First-principles data

With PBEsol, we obtain for a neutral Li interstitial in Li2BaMnV2O8 (space group P-3) (42-atom cell) (remark: doubtful) a theoretical widest DOS gap near the Fermi level EF of 0.966 eV.